Computed values

According to rev-vdW-DF2, the dissociation of adsorbed MoH into adsorbed Mo and H on Mo(111) (remark: this method puts whole depositions too far uphill) has an energy change of the surface reaction, each species adsorbed on its own of 0.06 eV.

At the r2SCAN+rVV10//rev-vdW-DF2 level, BBB* → B2* + B* on Ru(10-15) (remark: not checked against measurements) shows an energy change of the surface reaction, each species adsorbed on its own of -0.04 eV.

At the RPBE//rev-vdW-DF2 level, the reaction CNH* → NH* + C* on Mo/Si-terminated tetragonal MoSi2(110) (remark: not checked against measurements) shows an energy change of the surface reaction, each species adsorbed on its own of -0.90 eV.

At the r2SCAN+rVV10//rev-vdW-DF2 level, the reaction Ir(EtCp)(CO)2* → Ir(EtCp)(CO)* + CO* on Ir(111) (remark: this method puts whole depositions too far uphill) shows an energy change of the surface reaction, each species adsorbed on its own of -0.64 eV.